First-principles data

hcp Ca, (0001) surface, slab thickness = 16.0 Å by DFT (PBEsol) => electronic density of states near the Fermi level (within about 0.2 eV) 1.382 states/eV per atom
MnNi2 in I41/amd, (001) surface, 16.2 Å film by r2SCAN meta-GGA => electronic density of states near the Fermi level (within about 0.2 eV) 0.595 states/eV per atom, spin polarization P close to the Fermi level -50.31 %, maximum spin magnetic moment on a single atom 3.959 μB
Ru2IrSi3 in P4/mmm, (101) surface, 8.4 Å film by mBEEF => electronic density of states near the Fermi level (within about 0.2 eV) 0.390 states/eV per atom
AlAg in P4/nmm, (1 0 0) surface, slab thickness = 7.1 Å by r²SCAN+D3(BJ)+SOC (remark: doubtful) => electronic density of states near the Fermi level (within about 0.2 eV) 0.320 states/eV per atom
TiCuGe in I4/mmm, (1 0 0) surface, slab thickness = 10.8 Å by r²SCAN+SOC => electronic density of states near the Fermi level (within about 0.2 eV) 0.550 states/eV per atom
L10 IrV, (1 0 1) surface, slab thickness = 13.1 Å by r2SCAN meta-GGA => electronic density of states near the Fermi level (within about 0.2 eV) 0.796 states/eV per atom
Ni7Zr2 in C2/m by r2SCAN meta-GGA => electronic density of states near the Fermi level (within about 0.2 eV) 0.815 states/eV per atom
W2MoGe2Si4 in I4mm, (110) surface, 4.6 Å film by r²SCAN+SOC => electronic density of states near the Fermi level (within about 0.2 eV) 0.645 states/eV per atom